Relaxed structures from a DFT study of Co on C's site at the 90° Shockley partial in C (Fd-3m)

They can include metastable forms and reference structures, such as a clean host or a free molecule. Learned potentials proposed many of the starting structures, and made any amorphous part.

The defect in the dipole's cell (C575Co, net moment 1 μB), relaxed in r2SCAN:
576
Lattice="12.3639 -12.4029 0.0097 13.8274 12.4029 -0.0127 0 0 10.0687" pbc="T T T"
C 12.93 -10.57 0.017
C 14.339 -10.036 0.018
C 9.917 -8.527 0.014
C 14.279 -8.492 0.012
C 11.366 -7.993 0.012
C 15.702 -7.959 0.009
C 6.914 -6.47 0.008
C 11.341 -6.44 0.009
C 15.689 -6.433 0.007
C 12.8 -5.924 0.009
C 12.82 -4.379 0.008
C 17.149 -4.408 0.007
C 14.287 -3.87 0.006
C 18.596 -3.925 0.019
C 9.896 -3.844 0.004
C 18.639 -2.396 0.03
C 22.843 -2.444 0.006
C 9.959 -2.29 0.007
C 14.356 -2.327 0.004
C 2.362 -1.813 0.015
C 11.478 -1.79 0.006
C 2.198 -0.246 0.033
C 11.628 -0.245 0.016
C 0.712 0.263 0.017
C 4.981 0.317 0.046
C 13.113 0.26 0.002
C 22.419 1.744 0.009
C 13.246 1.806 0.004
C 4.834 1.893 0.006
C 8.995 1.928 0.017
C 14.729 2.316 0.001
C 23.841 2.322 0.017
C 10.427 2.375 0.006
C 19.228 3.835 0.022
C 10.483 3.9 0.005
C 14.804 3.863 0.002
C 20.748 4.337 0.003
C 11.929 4.393 0.002
C 16.285 4.373 0.002
C 7.638 5.946 -0.001
C 11.954 5.923 0.003
C 16.31 5.928 0.001
C 9.081 6.431 0.012
C 13.398 6.44 0
C 17.78 6.452 0.002
C 9.081 7.938 0.027
C 13.384 7.98 -0.001
C 17.764 8.014 -0.003
C 10.51 8.448 0.002
C 14.821 8.506 -0.002
C 14.759 10.052 -0.002
C 11.869 10.531 -0.006
C 20.088 -1.961 0.128
C 19.114 2.296 0.12
C 8.774 0.446 0.173
C 20.439 -0.489 0.428
C 7.272 0.457 0.842
C 21.918 -0.466 1.102
C 6.945 1.944 1.138
C 7.661 -3.815 1.232
C 7.674 -2.234 1.202
C 9.263 -1.741 1.248
C 18.1 -0.316 1.229
C 15.29 0.244 1.241
C 8.325 2.474 1.248
C 5.481 4.46 1.231
C 10.767 -10.591 1.276
C 12.186 -10.053 1.278
C 12.111 -8.505 1.271
C 16.425 -8.468 1.261
C 9.147 -8.031 1.268
C 13.546 -7.98 1.27
C 9.127 -6.453 1.263
C 13.526 -6.438 1.267
C 17.842 -6.438 1.255
C 19.285 -5.957 1.266
C 6.175 -5.939 1.268
C 10.602 -5.928 1.267
C 14.972 -5.923 1.266
C 19.293 -4.458 1.278
C 10.618 -4.367 1.266
C 14.994 -4.388 1.265
C 6.168 -4.348 1.257
C 20.727 -3.979 1.319
C 12.103 -3.86 1.267
C 16.446 -3.89 1.264
C 16.508 -2.353 1.261
C 3.13 -2.319 1.274
C 12.172 -2.314 1.267
C 22.131 -1.962 1.267
C 17.959 -1.877 1.268
C 4.59 -1.76 1.282
C 13.662 -1.807 1.262
C 13.796 -0.263 1.255
C 4.437 -0.198 1.343
C 9.515 -0.191 1.311
C 24.753 0.24 1.254
C 2.894 0.293 1.304
C 10.972 0.281 1.282
C 19.874 1.702 1.327
C 11.097 1.83 1.268
C 15.426 1.789 1.26
C 2.715 1.856 1.269
C 21.54 2.217 1.258
C 12.559 2.328 1.265
C 16.935 2.286 1.265
C 4.102 2.404 1.26
C 17.011 3.847 1.262
C 21.489 3.811 1.256
C 12.63 3.871 1.262
C 8.345 3.959 1.258
C 9.783 4.423 1.263
C 14.094 4.381 1.26
C 18.508 4.365 1.279
C 9.799 5.933 1.269
C 14.12 5.926 1.259
C 18.522 5.936 1.267
C 11.237 6.435 1.264
C 15.58 6.446 1.258
C 11.228 7.958 1.264
C 15.563 7.997 1.258
C 12.652 8.488 1.259
C 17.018 8.531 1.257
C 12.598 10.027 1.255
C 14.007 10.565 1.256
C 13.862 12.135 1.258
C 20.73 -2.489 1.359
C 19.555 0.158 1.456
C 7.37 -0.159 2.316
C 7.02 -1.699 2.45
C 22.499 0.191 2.446
C 6.205 2.471 2.435
C 12.932 -10.568 2.534
C 14.341 -10.034 2.536
C 9.905 -8.531 2.526
C 14.279 -8.493 2.529
C 11.361 -7.997 2.527
C 15.702 -7.966 2.525
C 6.915 -6.466 2.524
C 11.338 -6.443 2.525
C 15.688 -6.44 2.524
C 8.39 -5.927 2.519
C 12.799 -5.926 2.525
C 17.124 -5.936 2.518
C 12.82 -4.38 2.524
C 17.139 -4.425 2.523
C 8.395 -4.341 2.51
C 18.578 -3.96 2.528
C 14.286 -3.872 2.523
C 5.432 -3.818 2.522
C 9.891 -3.838 2.525
C 18.599 -2.474 2.538
C 22.833 -2.414 2.532
C 9.943 -2.279 2.529
C 14.355 -2.33 2.52
C 5.391 -2.219 2.514
C 2.353 -1.814 2.529
C 11.471 -1.787 2.531
C 15.82 -1.831 2.516
C 15.945 -0.282 2.501
C 24.044 -0.298 2.486
C 2.192 -0.245 2.539
C 11.621 -0.244 2.545
C 17.404 0.191 2.472
C 0.717 0.264 2.524
C 13.116 0.261 2.529
C 17.641 1.742 2.534
C 13.247 1.806 2.523
C 22.335 1.756 2.498
C 4.809 1.943 2.526
C 8.963 1.877 2.516
C 14.731 2.314 2.519
C 23.801 2.317 2.51
C 10.412 2.352 2.524
C 19.253 3.82 2.547
C 10.474 3.889 2.521
C 14.807 3.862 2.518
C 6.202 3.967 2.472
C 20.751 4.345 2.521
C 11.924 4.387 2.52
C 16.291 4.372 2.518
C 7.631 4.454 2.509
C 11.95 5.92 2.52
C 16.313 5.932 2.516
C 7.639 5.953 2.521
C 9.082 6.433 2.533
C 13.396 6.438 2.518
C 17.789 6.46 2.519
C 9.082 7.936 2.549
C 13.382 7.979 2.516
C 17.775 8.032 2.514
C 10.504 8.461 2.528
C 14.818 8.506 2.515
C 14.755 10.051 2.513
C 11.856 10.542 2.51
C 19.982 -1.947 2.649
C 8.822 0.316 2.553
C 19.241 2.235 2.586
C 5.03 0.446 2.697
C 19.653 -0.457 2.94
C 6.521 0.453 3.375
C 18.147 -0.444 3.611
C 21.951 -0.32 3.742
C 6.849 1.933 3.67
C 10.741 -10.592 3.783
C 12.173 -10.054 3.788
C 12.106 -8.507 3.787
C 16.424 -8.463 3.788
C 9.156 -8.012 3.785
C 13.543 -7.983 3.787
C 9.134 -6.446 3.78
C 13.524 -6.441 3.785
C 17.844 -6.437 3.775
C 6.175 -5.94 3.783
C 10.605 -5.924 3.783
C 14.969 -5.926 3.783
C 19.285 -5.948 3.788
C 6.168 -4.351 3.777
C 10.62 -4.367 3.782
C 14.99 -4.395 3.782
C 19.293 -4.444 3.798
C 20.728 -3.958 3.821
C 12.105 -3.86 3.782
C 16.438 -3.901 3.781
C 7.657 -3.816 3.768
C 16.492 -2.375 3.779
C 3.12 -2.327 3.78
C 12.176 -2.315 3.783
C 7.666 -2.231 3.75
C 17.927 -1.927 3.768
C 22.096 -1.897 3.782
C 4.558 -1.761 3.778
C 13.666 -1.807 3.78
C 9.224 -1.742 3.808
C 13.801 -0.262 3.781
C 4.289 -0.191 3.84
C 15.287 0.244 3.767
C 24.737 0.243 3.755
C 2.844 0.288 3.806
C 10.922 0.287 3.817
C 20.122 1.727 3.85
C 11.087 1.83 3.787
C 15.429 1.79 3.775
C 2.712 1.86 3.786
C 12.554 2.326 3.779
C 16.946 2.29 3.772
C 21.58 2.291 3.789
C 4.102 2.42 3.786
C 8.289 2.393 3.758
C 17.014 3.847 3.775
C 21.521 3.846 3.779
C 8.327 3.922 3.767
C 12.628 3.87 3.777
C 9.773 4.405 3.779
C 14.092 4.381 3.775
C 18.515 4.356 3.785
C 5.484 4.457 3.752
C 9.793 5.924 3.785
C 14.119 5.926 3.774
C 18.524 5.934 3.777
C 11.234 6.43 3.779
C 15.578 6.445 3.773
C 11.226 7.955 3.778
C 15.561 7.996 3.772
C 12.65 8.49 3.774
C 17.013 8.529 3.771
C 12.595 10.033 3.77
C 14.007 10.568 3.771
C 13.862 12.137 3.762
C 20.72 -2.451 3.856
C 9.369 -0.196 3.857
C 20.499 0.179 3.988
C 6.428 -0.178 4.83
C 12.928 -10.569 5.049
C 9.909 -8.526 5.046
C 14.279 -8.491 5.046
C 11.362 -7.993 5.046
C 15.702 -7.959 5.043
C 6.916 -6.464 5.044
C 11.339 -6.441 5.043
C 15.689 -6.433 5.042
C 8.392 -5.929 5.037
C 12.799 -5.924 5.043
C 17.13 -5.926 5.036
C 8.399 -4.351 5.026
C 12.82 -4.379 5.042
C 17.149 -4.406 5.042
C 14.287 -3.871 5.041
C 5.4 -3.847 5.035
C 9.896 -3.844 5.039
C 22.829 -2.425 5.036
C 5.343 -2.291 5.027
C 9.96 -2.289 5.041
C 14.356 -2.328 5.039
C 2.361 -1.812 5.049
C 11.478 -1.791 5.04
C 15.829 -1.831 5.032
C 6.797 -1.725 4.961
C 15.994 -0.288 5.002
C 24.091 -0.29 5.015
C 11.628 -0.246 5.05
C 17.549 0.198 4.962
C 22.643 0.188 4.983
C 0.711 0.264 5.05
C 13.113 0.26 5.036
C 17.676 1.745 5.001
C 13.243 1.806 5.035
C 22.366 1.76 5.043
C 4.834 1.893 5.041
C 19.244 2.237 5.043
C 14.724 2.315 5.027
C 23.809 2.327 5.039
C 10.427 2.375 5.04
C 6.207 2.451 4.967
C 19.255 3.826 5.039
C 10.482 3.9 5.039
C 14.803 3.863 5.031
C 6.197 3.957 5.001
C 20.75 4.35 5.037
C 7.63 4.444 5.024
C 11.928 4.393 5.036
C 16.286 4.374 5.028
C 7.638 5.947 5.033
C 11.953 5.924 5.036
C 16.309 5.93 5.03
C 9.08 6.435 5.046
C 13.397 6.441 5.033
C 17.78 6.457 5.029
C 13.383 7.981 5.032
C 17.763 8.017 5.027
C 10.504 8.459 5.032
C 14.82 8.508 5.031
C 14.758 10.054 5.031
C 11.858 10.54 5.025
C 14.339 -10.036 5.05
C 18.596 -3.922 5.054
C 18.635 -2.391 5.063
C 2.198 -0.245 5.066
C 4.981 0.318 5.08
C 8.995 1.928 5.052
C 9.077 7.944 5.059
C 20.078 -1.931 5.153
C 8.774 0.446 5.208
C 20.408 -0.447 5.448
C 7.273 0.457 5.877
C 21.908 -0.452 6.129
C 7.674 -2.234 6.237
C 6.945 1.944 6.173
C 10.764 -10.59 6.299
C 12.184 -10.052 6.303
C 12.111 -8.505 6.303
C 16.426 -8.468 6.296
C 9.147 -8.029 6.304
C 13.546 -7.98 6.303
C 9.127 -6.453 6.299
C 13.526 -6.438 6.301
C 17.842 -6.437 6.289
C 19.285 -5.955 6.3
C 6.174 -5.937 6.3
C 10.602 -5.927 6.302
C 14.972 -5.922 6.3
C 19.293 -4.454 6.312
C 10.618 -4.367 6.301
C 14.994 -4.388 6.299
C 6.168 -4.347 6.292
C 20.725 -3.971 6.348
C 12.104 -3.86 6.301
C 16.447 -3.889 6.299
C 7.661 -3.815 6.267
C 16.508 -2.351 6.297
C 3.13 -2.319 6.308
C 12.172 -2.314 6.302
C 22.123 -1.951 6.297
C 17.959 -1.874 6.306
C 4.59 -1.76 6.316
C 13.663 -1.807 6.297
C 9.263 -1.741 6.283
C 13.797 -0.263 6.289
C 18.103 -0.313 6.272
C 9.515 -0.191 6.345
C 15.292 0.245 6.271
C 24.749 0.241 6.281
C 2.894 0.293 6.338
C 10.972 0.281 6.316
C 11.097 1.83 6.302
C 15.422 1.791 6.274
C 2.715 1.856 6.302
C 21.538 2.223 6.313
C 12.558 2.328 6.297
C 16.922 2.288 6.264
C 4.102 2.405 6.293
C 8.325 2.474 6.282
C 21.488 3.814 6.297
C 12.63 3.871 6.294
C 17.005 3.852 6.279
C 8.345 3.959 6.292
C 9.783 4.423 6.296
C 14.093 4.382 6.291
C 18.502 4.379 6.284
C 5.481 4.46 6.265
C 9.799 5.933 6.301
C 14.12 5.926 6.291
C 18.519 5.943 6.284
C 11.237 6.436 6.295
C 15.579 6.446 6.29
C 11.227 7.959 6.294
C 15.563 7.998 6.29
C 12.651 8.489 6.29
C 17.018 8.532 6.29
C 12.596 10.029 6.285
C 14.006 10.566 6.288
C 13.859 12.136 6.287
C 20.724 -2.475 6.386
C 4.437 -0.198 6.377
C 19.857 1.716 6.354
C 19.554 0.17 6.503
C 7.37 -0.159 7.35
C 8.394 -4.342 7.545
C 5.391 -2.22 7.548
C 7.02 -1.699 7.484
C 15.947 -0.278 7.536
C 24.051 -0.304 7.515
C 17.405 0.203 7.505
C 22.52 0.175 7.483
C 22.381 1.744 7.536
C 17.592 1.773 7.531
C 14.732 2.316 7.546
C 19.052 2.337 7.472
C 23.828 2.313 7.534
C 6.205 2.47 7.469
C 14.806 3.863 7.548
C 6.202 3.967 7.507
C 16.287 4.375 7.546
C 7.631 4.454 7.543
C 16.312 5.933 7.547
C 17.787 6.46 7.548
C 13.382 7.978 7.549
C 17.774 8.031 7.547
C 14.819 8.505 7.548
C 14.755 10.05 7.546
C 11.861 10.536 7.541
C 12.932 -10.569 7.564
C 14.341 -10.034 7.568
C 9.912 -8.531 7.559
C 14.279 -8.493 7.562
C 11.364 -7.996 7.56
C 15.702 -7.966 7.559
C 6.912 -6.471 7.56
C 11.34 -6.442 7.56
C 15.688 -6.44 7.558
C 8.389 -5.928 7.554
C 12.8 -5.925 7.559
C 17.125 -5.936 7.553
C 12.821 -4.38 7.559
C 17.14 -4.424 7.558
C 18.578 -3.959 7.564
C 14.287 -3.87 7.557
C 5.431 -3.818 7.556
C 9.891 -3.838 7.559
C 18.601 -2.471 7.575
C 22.84 -2.425 7.559
C 9.943 -2.279 7.564
C 14.356 -2.328 7.555
C 2.353 -1.815 7.562
C 11.471 -1.787 7.565
C 15.821 -1.828 7.551
C 2.192 -0.246 7.572
C 11.621 -0.244 7.579
C 0.716 0.263 7.555
C 8.822 0.316 7.587
C 13.117 0.262 7.563
C 13.248 1.807 7.554
C 4.809 1.943 7.56
C 8.964 1.877 7.55
C 10.412 2.352 7.558
C 10.474 3.889 7.555
C 19.207 3.852 7.551
C 20.744 4.335 7.554
C 11.925 4.387 7.553
C 11.951 5.92 7.553
C 7.639 5.953 7.555
C 9.082 6.433 7.564
C 13.396 6.438 7.551
C 9.082 7.936 7.578
C 10.507 8.455 7.555
C 19.986 -1.96 7.679
C 5.03 0.446 7.731
C 19.681 -0.454 8
C 6.52 0.453 8.41
C 18.155 -0.425 8.656
C 6.848 1.933 8.704
C 10.759 -10.596 8.818
C 12.182 -10.056 8.822
C 12.109 -8.508 8.821
C 16.424 -8.463 8.822
C 9.166 -8.008 8.82
C 13.545 -7.982 8.821
C 9.138 -6.444 8.815
C 13.525 -6.44 8.819
C 17.844 -6.438 8.809
C 6.172 -5.944 8.818
C 10.607 -5.922 8.817
C 14.97 -5.926 8.817
C 19.285 -5.95 8.822
C 6.167 -4.353 8.812
C 10.622 -4.366 8.816
C 14.991 -4.393 8.817
C 19.294 -4.448 8.832
C 12.106 -3.86 8.817
C 16.44 -3.899 8.816
C 7.656 -3.817 8.802
C 16.495 -2.371 8.815
C 3.12 -2.328 8.814
C 12.176 -2.315 8.818
C 7.666 -2.231 8.785
C 17.932 -1.92 8.806
C 22.127 -1.936 8.817
C 4.558 -1.762 8.812
C 13.666 -1.806 8.814
C 9.224 -1.742 8.842
C 22.009 -0.39 8.786
C 13.801 -0.26 8.815
C 15.286 0.247 8.802
C 24.747 0.237 8.79
C 2.843 0.287 8.84
Co 20.052 1.68 8.801
C 11.089 1.831 8.821
C 15.424 1.795 8.81
C 2.71 1.859 8.82
C 12.558 2.327 8.814
C 16.923 2.302 8.806
C 21.742 2.279 8.827
C 4.101 2.42 8.82
C 8.29 2.393 8.792
C 21.531 3.831 8.815
C 8.327 3.922 8.801
C 12.63 3.87 8.812
C 17.002 3.855 8.81
C 9.773 4.405 8.813
C 14.094 4.38 8.81
C 18.495 4.368 8.819
C 5.484 4.456 8.786
C 9.794 5.923 8.818
C 14.12 5.925 8.809
C 18.518 5.936 8.812
C 11.236 6.428 8.812
C 15.579 6.444 8.808
C 11.229 7.951 8.811
C 15.562 7.994 8.806
C 12.652 8.486 8.808
C 17.014 8.526 8.806
C 12.6 10.028 8.804
C 14.01 10.565 8.804
C 13.866 12.134 8.795
C 20.732 -3.968 8.854
C 20.732 -2.469 8.889
C 4.288 -0.192 8.874
C 9.369 -0.196 8.891
C 10.923 0.287 8.851
C 20.625 0.008 9.06
C 6.428 -0.178 9.864
C 6.796 -1.725 9.996
C 15.991 -0.285 10.037
C 17.538 0.205 10.003
C 22.675 0.164 10.026
C 6.207 2.45 10.001
C 6.197 3.956 10.035
C 8.392 -5.931 10.07
C 17.13 -5.927 10.07
C 8.399 -4.352 10.061
C 5.4 -3.848 10.07
C 5.343 -2.292 10.061
C 15.828 -1.829 10.067
C 24.109 -0.301 10.057
C 17.64 1.761 10.062
C 7.63 4.443 10.058
